First-principles data

Formula & Case & Functional & Remark & Result \\
\hline
Ge-centred dangling bond with Si₂Ge back-bonds near the SiO2/Si0.5Ge0.5(001) interface with Si0.5Ge0.5 at its own relaxed lattice constant & 0.5 Å into the Si0.5Ge0.5 from interface 2, total charge 0, reaction: Ge-H → H in one of that atom's back bonds & HSE06 & one path at one site in one model; this method missed its lab check & forward barrier 1.49 eV \\
Al2O3/GaN(0001) interface with a nearby oxygen vacancy & 1.1 Å into the amorphous Al2O3 from interface 2, the N face, (000-1), of GaN against Al2O3, total charge +2, reaction: among the atoms of H in the O vacancy + H on a nearby anion, a step that breaks N-H, Al-H, Al-O, Al-H and Al-O and forms N-Al, Al-H, Al-H and O-H & HSE06 & one path at one site in one model; a more direct path may be much lower; not checked against measurements & forward barrier 1.27 eV; reverse barrier 1.44 eV \\
a Si dangling bond (backed by two Si and one O) near the interface of Al2O3/SiO2 on Si(001) & 0.5 Å into the Si from interface 1, the upper (001) face of Si against SiO2, total charge 0, reaction: Si• + H2 → Si-H + H & r²SCAN+rVV10 & one path at one site in one model; the released atom ends up bonded, not free; the same calculation in HSE06 missed its lab check & forward barrier 0.83 eV; reverse barrier 0.75 eV; reaction energy (final less initial state) 0.08 eV \\
Si_3≡C• defect near the interface of SiO2 on the polar faces of 4H-SiC & 0.8 Å into the 4H-SiC from interface 2, the C face, (000-1), of 4H-SiC against SiO2, total charge 0, reaction: C-H + HCl → C-Cl + H2 & r²SCAN+rVV10 & one path at one site in one model; an end point may not be fully relaxed; the reactants have a lower arrangement; not checked against measurements & forward barrier 5.82 eV \\
a Si dangling bond (backed by two Si and one Ge) near the interface of HfO2/SiO2 on Si0.75Ge0.25(001) strained to Si & 0.4 Å into the Si0.75Ge0.25 from interface 1, the upper (001) face of Si0.75Ge0.25 against SiO2, total charge 0, reaction: Si-H + H2O → Si-OH + H2 & HISS & one path at one site in one model; the molecule starts bonded to another atom; not checked against measurements & forward barrier 3.25 eV \\
O dangling bond with two Al back bonds close to the interface of amorphous Al2O3 on monolayer MoS2 & 1.6 Å into the amorphous Al2O3 from interface 1, total charge 0, reaction: O-H + H′2 → O-H′ + HH′ & HSE06+D3(BJ) & one path at one site in one model; an end point may not be fully relaxed; the path dips below its start; not checked against measurements & forward barrier 1.57 eV; reaction energy (final less initial state) 0.00 eV \\
threefold-coordinated Ga atom with one dangling bond and three N neighbours, near the interface between SiO2 and the polar faces of Al0.25Ga0.75N & 0.6 Å into the Al0.25Ga0.75N from interface 1, the metal face, (0001), of Al0.25Ga0.75N against SiO2, total charge 0, reaction: among the atoms of Ga• + H2O, a step that breaks Ga-O and O-H and forms Al-O, Ga-H, Ga-O and Ga-O & RPBE & one path at one site in one model; a more direct path may be much lower; may include a change elsewhere in the stack; the reactants have a lower arrangement; not checked against measurements & forward barrier 1.47 eV \\
an O vacancy near the interface of Al2O3 on As-terminated In0.5Ga0.5As(001) & 1.8 Å into the amorphous Al2O3 from interface 1, the upper As-terminated (001) face of In0.5Ga0.5As against Al2O3, total charge +2, reaction: H in the O vacancy + H on a nearby anion → the vacancy + H2 & HSE06 & one path at one site in one model; the H2 is bound to the site; the reactants have a lower arrangement; not checked against measurements & forward barrier 0.56 eV; reaction energy (final less initial state) 0.23 eV \\
a regular Hf-O bond near the interface of HfO2 on In-terminated InAs(001) & 3.2 Å into the amorphous HfO2 from interface 1, the upper cation-terminated (001) face of InAs against HfO2, total charge 0, reaction: among the atoms of Hf-O + H2, a step that breaks In-O, In-O, O-Hf, O-Hf, Hf-O and H-H and forms In-O, In-H, O-Hf, O-H, O-Hf, Hf-O and Hf-O & r²SCAN+rVV10 & one path at one site in one model; a more direct path may be much lower; not checked against measurements & forward barrier 0.81 eV; reverse barrier 0.49 eV \\
a Si dangling bond (backed by two Si and one O) near the interface of HfO2 on Si(001) & 0.4 Å into the Si from interface 1, the upper (001) face of Si against HfO2, total charge 0, reaction: Si-H + NH3 → Si-NH2 + H2 & HISS & one path at one site in one model; not checked against measurements & forward barrier 1.65 eV \\
dangling bond of Si3≡Si• type near the Si(001)/HfSiO4 interface & 0.6 Å into the Si from interface 1, the upper (001) face of Si against HfSiO4, total charge 0, reaction: Si• + H2S → Si-SH + H & LC-ωPBE & one path at one site in one model; a route with other bond changes is lower; the released atom ends up bonded, not free; an end point may not be fully relaxed; more than one step, with one saddle converged; the path dips below its start; not checked against measurements & forward barrier 0.84 eV \\
an O vacancy near the interface of amorphous Hf0.5Zr0.5O2 on amorphous SiO2 & 5.6 Å into the amorphous Hf0.5Zr0.5O2 from interface 1, total charge +1, reaction: H in the O vacancy → the vacancy + H on a nearby anion & HISS & one path at one site in one model; an end point may not be fully relaxed; may include a change elsewhere in the stack; a lower spin state wasn't relaxed; not checked against measurements & forward barrier 2.78 eV; reverse barrier 0.57 eV; reaction energy (final less initial state) 2.21 eV \\